La1 Sm1 (R-3m); PBE; average DOS within approximately ±0.2 eV of the Fermi level: 4.422 states/eV per atom; mean Fermi velocity ⟨vF⟩: 1.058 10⁵ m/s; electron spin polarization in an energy window around EF: 64.86 %; max. atomic spin moment ms: 5.633 Bohr magnetons
Ti3Sn (Cmcm); LDA; average DOS within approximately ±0.2 eV of the Fermi level: 0.918 states/eV per atom
ordered Hf0.5Ti0.5Ir2 (F-43m); PBEsol; average DOS within approximately ±0.2 eV of the Fermi level: 1.047 states/eV per atom
VRuO4 (Cmmm), +2% biaxial strain in the (001) plane; PBEsol+U; average DOS within approximately ±0.2 eV of the Fermi level: 0.557 states/eV per atom
ordered Ta0.5Nb0.5C (P4/mmm); r²SCAN (remark: doubtful); average DOS within approximately ±0.2 eV of the Fermi level: 0.329 states/eV per atom
B6 La1 (Pm-3m); RPBE+D3; average DOS within approximately ±0.2 eV of the Fermi level: 0.132 states/eV per atom
TiPdAgSi (F-43m); SCAN; average DOS within approximately ±0.2 eV of the Fermi level: 0.587 states/eV per atom; mean Fermi velocity ⟨vF⟩: 2.803 10⁵ m/s
WAlN2 (P3m1), +2.4% biaxial strain in the (0001) plane, other dimensions held; AM05; average DOS within approximately ±0.2 eV of the Fermi level: 0.703 states/eV per atom; mean Fermi velocity ⟨vF⟩: 2.370 10⁵ m/s; energy difference ΔE with respect to the unstrained lattice: 20.09 meV per atom; mean in-plane stress σ∥ (positive = tensile): 11.79 GPa
zincblende InBi; LDA (remark: doubtful); average DOS within approximately ±0.2 eV of the Fermi level: 0.106 states/eV per atom
F1 P1 W1 (P-6m2); PBE+U; average DOS within approximately ±0.2 eV of the Fermi level: 0.919 states/eV per atom
HfZrSi2 (P21/m); LDA; average DOS within approximately ±0.2 eV of the Fermi level: 0.246 states/eV per atom
C2 Hf1 W1 (P-6m2); SCAN; average DOS within approximately ±0.2 eV of the Fermi level: 0.308 states/eV per atom; mean Fermi velocity ⟨vF⟩: 7.336 10⁵ m/s